Task: estimate the r2SCAN with HSE06 band edges result for interstitial Co in HfO2 [Pca21] (remark: a lower state may be missing; less sure for a partly filled d or f shell; the host's gap may be too narrow).
Answer: transition level above valence band (-1/-3) 5.20 eV and transition level below conduction band (-1/-3) 0.89 eV

Task: estimate the HSE result for the Pt_{Si}–In_{Si} pair in c-Si (net spin 1 μB at charge 0 and 0 μB at charge -1).
Answer: transition level above valence band (0/-1) 0.69 eV and transition level below conduction band (0/-1) 0.45 eV

Q: What does HSE give for Re_{Al} in w-AlN (net spin 0 μB at charge +4 and 1 μB at charge +3) (remark: an unsure charge correction)?
A: The transition level above valence band (+4/+3) is 0.10 eV and the transition level below conduction band (+4/+3) is 5.49 eV.

Q: What does DD-RSH-CAM give for Pd_{Hf} in ordered Hf0.5Zr0.5O2 [P21] (an ordered alloy) (remark: less sure for a partly filled d or f shell; the carriers may be the host's own; a charge may not be stable)?
A: The transition level above valence band (+2/+1) is 1.25 eV and the transition level below conduction band (+2/+1) is 5.47 eV.

Q: What does HSE give for Be on C's site next to Be on C's site in C [Fd-3m] (in its lowest form at each charge)?
A: The transition level above valence band (-1/-2) is 1.79 eV, the pressure coefficient of the transition level's height above the valence band (-1/-2) is 5 meV/GPa and the pressure coefficient of the transition level's depth below the conduction band (-1/-2) is 1 meV/GPa.

Task: estimate the DD-RSH-CAM result for Rh_{Ga} in luzonite Ga0.75Al0.25As (an ordered alloy) (remark: less sure for a partly filled d or f shell).
Answer: transition level above valence band (+1/0) 0.38 eV, transition level below conduction band (+1/0) 1.51 eV, transition level above valence band (0/-1) 0.69 eV and transition level below conduction band (0/-1) 1.20 eV

Task: estimate the HSE result for Ni_{Al} in alpha-Al2O3 [R-3c] (net spin 1 μB at charge 0 and 2 μB at charge -1).
Answer: transition level above valence band (0/-1) 2.18 eV and transition level below conduction band (0/-1) 5.93 eV

Task: estimate the DD-RSH-CAM result for Pt_{Mg} in ordered Mg0.5Zn0.5Se [P-4m2] (an ordered alloy) (remark: spin-orbit coupling matters here, and is left out; less sure for a partly filled d or f shell).
Answer: transition level above valence band (+1/0) 1.14 eV, transition level below conduction band (+1/0) 2.61 eV, transition level above valence band (0/-1) 2.35 eV, transition level below conduction band (0/-1) 1.40 eV, transition level above valence band (-1/-2) 3.31 eV and transition level below conduction band (-1/-2) 0.44 eV

Q: What does r2SCAN with HSE06 band edges give for vanadium at the Si position in Si2CN4 [Aea2] (remark: less sure for a partly filled d or f shell; the host's gap may be too narrow; this method missed its lab check)?
A: The transition level above valence band (+1/0) is 1.80 eV, the transition level below conduction band (+1/0) is 3.97 eV, the transition level above valence band (0/-1) is 3.10 eV and the transition level below conduction band (0/-1) is 2.67 eV.

Task: estimate the r2SCAN+rVV10 with HSE06 band edges result for interstitial Co in stibnite Sb2S3 [Pnma] (remark: a lower state may be missing; less sure for a partly filled d or f shell; a charge may not be stable).
Answer: transition level above valence band (+3/+2) 0.07 eV and transition level below conduction band (+3/+2) 1.76 eV

Task: estimate the r2SCAN+rVV10 result for Ni_W–H_ad complex in free-standing monolayer 2H-WS2 (remark: such values missed their lab check).
Answer: transition level above valence band (-1/-2) 2.51 eV, transition level below conduction band (-1/-2) -0.54 eV and transition level relative to the vacuum level (-1/-2) -3.44 eV

Q: What does r2SCAN with HSE06 band edges give for Mn on Mg's site in rutile MgF2 [P42/mnm] (remark: less sure for a partly filled d or f shell; the host's gap may be too narrow; this method missed its lab check)?
A: The transition level above valence band (+1/0) is 3.67 eV and the transition level below conduction band (+1/0) is 5.79 eV.